* gas-phase dissociative electron attachment e⁻ + Ru(MeCp)(NH2) → Ru(MeCp)⁻ + NH2: CCSD(T)//ωB97X-D3(BJ) (remark: not checked against measurements; some of this molecule's thresholds have a large triples correction; a ground state's spin is unsure) thermochemical threshold energy at 0 K 3.53 eV
* threefold-coordinated Ge with two Si and one Ge neighbours and an unpaired dangling bond, near SiO$_2$ on relaxed Si$_{0.5}$Ge$_{0.5}$(001), 0.9 Å into the Si0.5Ge0.5 from interface 1, total charge 0, reaction: Ge-H + H2O → Ge-OH + H2: hybrid DFT (HSE06) (remark: one path at one site in one model; not checked against measurements) forward barrier 2.19 eV, reverse barrier 0.88 eV, reaction energy (final less initial state) 1.31 eV